{"formula": "BiZnTi", "case": "thin (001)-oriented layer, t_film ≈ 14 Å, surface ∥ parent {001}_tet, Sn replacing the outermost Bi", "xc": "HSE03+SOC", "work function [eV]": 4.34}
{"formula": "Sn2TiS2SeTe3", "sg": "P1", "xc": "HSE06+D3(BJ)", "theoretical band gap [eV]": 0.00}
{"formula": "Al4HfZr2C6", "sg": "R-3m", "case": "neutral C vacancy (next to 3 Al and 3 Zr), 52-atom cell, from the pure elements", "xc": "optPBE-vdW", "remark": "doubtful: it includes the strain energy of another functional's geometry", "formation energy [eV]": 1.17}
{"formula": "Cs3ReO4", "sg": "I-42m", "case": "(100) surface, 6.7 Å film", "xc": "MACE-MPA-0 (machine-learned potential)", "surface energy [J/m2]": 0.19}
{"formula": "InScN2", "sg": "Pmma", "case": "(010)-oriented surface, 8.1 Å thick layer", "xc": "vdW-DF-cx", "work function [eV]": 3.57}
{"formula": "Y5RhAu4", "sg": "P4/mmm", "xc": "PET-OMAD-S (machine-learned potential)", "shear modulus (Hill average) [GPa]": 33.38, "Young's modulus (Hill average) [GPa]": 89.49, "elastic constant C11 [GPa]": 132.2, "elastic constant C12 [GPa]": 74.90, "elastic constant C13 [GPa]": 73.87, "elastic constant C33 [GPa]": 132.7}
{"formula": "Mo4Se5Te3", "sg": "Pm", "case": "neutral Se antisite on the Mo site (SeMo) (site 3 of 4), 24-atom supercell, referenced to the pure elements", "xc": "HSE06", "remark": "doubtful: it includes the strain energy of another functional's geometry", "formation energy [eV]": 4.75}
{"formula": "Bi2YLa", "sg": "R-3m", "case": "(11-20)-oriented surface, 9.1 Å thick layer", "xc": "r²SCAN+SOC", "density of states within about 0.2 eV of the Fermi level [states/eV per atom]": 0.227}
{"formula": "Al3AsSb2", "sg": "P63mc", "xc": "LDA", "remark": "without LO-TO splitting", "highest zone-center phonon [cm-1]": 365}
{"formula": "ZrLaTe3", "sg": "C2/m", "case": "(001)-oriented surface, 9.4 Å thick layer", "xc": "HSE06", "remark": "doubtful: it includes the strain energy of another functional's geometry", "surface energy [J/m2]": 0.24}
{"formula": "Al2Ga5ScN8", "sg": "Cm", "case": "substitutional Sn on the Ga site (SnGa) (site 5 of 5), 1 in every 10 substituted", "xc": "r2SCAN", "theoretical widest gap near the Fermi level [eV]": 2.365, "theoretical gap between filled and empty levels [eV]": 0.000}
{"formula": "Ru3HfC", "sg": "Pm-3m", "case": "substitutional P on the C site (PC), 1 in every 8 substituted", "xc": "r2SCAN", "substitution energy [eV]": 1.12}
{"formula": "AlGa3P2Sb2", "sg": "Pm", "xc": "r2SCAN", "lattice constant a [Å]": 6.706, "lattice constant b [Å]": 4.085, "lattice constant c [Å]": 7.091}
{"formula": "TiHf4SSe9", "case": "neutral vacancy on the Hf sublattice (VHf) (site 1 of 4) in a sheet, simulation box of 30 atoms", "xc": "HLE17", "remark": "doubtful: the moment doesn't fit the electron count, so bands are partly filled on this k-mesh", "net spin moment of the cell [μB]": 0.667, "largest spin moment on one atom [μB]": 0.513}
{"formula": "CdHg3Te4", "sg": "P-4m2", "case": "neutral Te vacancy (next to 2 Cd and 2 Hg), 32-atom cell", "xc": "HSE12s", "theoretical widest gap near the Fermi level [eV]": 0.915, "theoretical gap between filled and empty levels [eV]": 0.915}
{"formula": "Zn6RuCa2", "sg": "P-3m1", "case": "(0001)-oriented surface, 11.6 Å thick layer", "xc": "r2SCAN", "theoretical band gap [eV]": 0.00}